formula, space group, case, theory, result
CaSbS3, No. 148, -, r²SCAN+rVV10, calculated band-gap energy 1.9 eV
SrTe3, No. 113, at 0.5 GPa, DFT (r2SCAN), V/N 33 Å^3/atom